Simulation summary

## Nb4PtZn2 in Cmmm, (011) surface
r2SCAN meta-GGA results
E_surf: 2.22 J/m2

## Sc4Hf3ZrFe16 in R3m, (21-31) surface
r2SCAN meta-GGA results
E_surf: 2.44 J/m2

## Ti3W3Be4Si2(302) surface in Amm2
r2SCAN meta-GGA results
E_surf: 3.00 J/m2

## NbFeSn(20-21) surface in P-62m
r2SCAN meta-GGA results
E_surf: 1.45 J/m2

## TaOsIr(100) surface in Pnma
r2SCAN meta-GGA results
E_surf: 2.59 J/m2

## Ti3WC4(100) surface in Pm-3m
r2SCAN meta-GGA results
E_surf: 1.61 J/m2

## Hf6AgHg(110) surface in Pm-3
r2SCAN+rVV10 results
E_surf: 2.26 J/m2

## MgZnO2 in P3m1, (11-20) surface
r2SCAN meta-GGA results
E_surf: 1.35 J/m2

## NaLiHfZr3N6(2-1-13) surface in P3112
r2SCAN meta-GGA results
E_surf: 1.37 J/m2

## VGaAl2(101) surface in I-4m2
r2SCAN+rVV10 results
E_surf: 2.08 J/m2

## Pd3B2(11-26) surface in R-3c
r2SCAN meta-GGA results
E_surf: 1.51 J/m2

## Mg2Ni4Ir9Cu5(10-14) surface in R3m
r2SCAN meta-GGA results
E_surf: 1.91 J/m2